Simulation summary

At the DD-PBE0 on HSE06 geometries level, the ($\mathrm{Mg_{Al}}$ + $\mathrm{N_{O}}$) complex in theta-aluminium oxide (charge +1, spin 1/2, on the O site with 3 Al at a mean 1.83 Å and the Al site with 6 O at a mean 1.93 Å, about C1 symmetry, nucleus: O with 3 Al at 1.73 to 1.87 Å, 2.71 Å from the atom with the most spin) shows an isotropic ¹⁷O hyperfine coupling a of -7.23 MHz, an axial ¹⁷O hyperfine coupling b (A∥ = a + 2b) of -3.91 MHz, a quadrupole coupling eQVzz/h of ¹⁷O of 3.80 MHz and a net spin on the atom (in its Voronoi cell) of 0.020 electrons.
At the r²SCAN level, a $\mathrm{Li_{Mo}}$ center in molybdenum mononitride (Pnma) (remark: not checked against measurements; the perfect host can distort, which makes this less sure) shows a solution energy (against bulk Li and bulk Mo) of -0.79 eV.
At the r2SCAN on HSE06 geometries level, a $\mathrm{Pd_{Al}}$ center in aluminium nitride (charge 0, spin 3/2, about C3v symmetry, nucleus: Pd with 4 N at 2.08 to 2.10 Å, part of the defect and with the most spin) shows a net spin on the atom (in its Voronoi cell) of 1.372 electrons.
According to r²SCAN, an In atom (bonded to 6 O; 3.90 Å from the defect) at an O vacancy holding one H (charge +1; as H on metal; the missing O was bonded to 2 In and 2 Ga; nearest metals In at 2.1 Å, Ga at 2.2 Å, Ga at 2.4 Å, In at 2.5 Å and Zn at 2.9 Å) in amorphous multicomponent oxide with In, Ga and Zn cations in a mole ratio of 2:3:1 (remark: such values missed their lab check, which had only other elements; a learned potential made the glass) has a quadrupole coupling C_Q of ¹¹⁵In of -264 MHz and a field-gradient asymmetry η of 0.55.
According to HSE06 on r2SCAN geometries, an O atom (bonded to 3 In; 3.11 Å from the defect) at an O vacancy with one H 2.7 Å away (charge -1; as H on metal; the missing O was bonded to 1 In, 1 Ga and 1 Zn; the metals nearest to the vacant site are Zn at 1.8 Å, In at 1.8 Å, In at 2.8 Å, In at 2.9 Å and Ga at 3.1 Å) in amorphous In-Ga-Zn oxide (In:Ga:Zn = 4:2:3) (remark: such values missed their lab check; a learned potential made the glass; metals trap two of the electrons, and in HSE06 such forms are almost never as stable as charge +1) has a quadrupole coupling C_Q of ¹⁷O of 3.85 MHz.
At the harmonic transition-state theory on r2SCAN+rVV10//rev-vdW-DF2 level, the hfac (hexafluoroacetylacetonate) H-loss step Rh(hfac)(CO)$_2$* → Rh(CF$_3$C(O)CC(CF$_3$)O)(CO)$_2$* + H* on Rh(111) precovered with 15.9 Zn per nm² (1.57 nm² cell, hfac: hexafluoroacetylacetonate) (remark: the same calculation in rev-vdW-DF2 missed its lab check on clean surfaces' barriers; the barrier may be too high, as the path starts above the reactants' lowest state; the slab's lower magnetic state isn't used; may be too fast, as any rise to the separated fragments isn't counted) shows a log10 of the forward rate constant in s⁻¹ (200 °C) of -12.1, a log10 of the forward rate constant in s⁻¹ (300 °C) of -7.4, a log10 of the forward rate constant in s⁻¹ (400 °C) of -4.2 and a log10 of the reaction probability per collision from the gas (300 °C) of -12.5.
At the r²SCAN level, the ($\mathrm{Se_{Si}}$ + $\mathrm{Te_{Si}}$) complex in elemental silicon (most stable geometry for each charge state) shows a relaxation volume (charge +1, Fermi level at the valence band top) of 17.8 Å³, a relaxation volume (charge +1, Fermi level at the conduction band bottom) of 15.0 Å³, a slope of the formation energy with tensile biaxial strain in the (001) plane (charge +1, Fermi level at the valence band top) of -136 meV/%, a slope of the formation energy with tensile strain under uniaxial stress along [110] (charge +1, Fermi level at the valence band top, minimum over orientations) of -90 meV/% and a slope of the formation energy with tensile strain under uniaxial stress along [110] (charge +1, Fermi level at the valence band top, maximum over orientations) of -38 meV/%.
At the r2SCAN+rVV10 level, a W atom (bonded to 6 C, and to Ga of the surface) of intact adsorbed W(CO)6 on bare GaN(10-10) (coverage 1.01 per nm²) (remark: at best metastable, as a reacted form is lower) shows a shortest bond length W-C of 2.00 Å, a longest bond length W-C of 2.26 Å, a bond length W-Ga (to the surface) of 2.98 Å and a height above the adsorbate-free surface's top heavy atom of 2.8 Å.